## SiO2 (amorphous, surface OH: 4.1 nm⁻²), band of the bend of OH bonded to Si (mixed with the Si-O stretch of OH bonded to Si; the 2nd highest in wavenumber of 4 such; one mode per cell) at the reacting site after the step O-H* + O-MoCl4* → (O)2MoCl3* + HCl (earlier: MoCl5 binds at O-H and loses Cl as HCl), supercell cross-section 1.5 nm²
r²SCAN+rVV10 results
remark: one small patch, and a learned potential made the glass; the product may have lower forms
participation of the named motion in the band: 46 %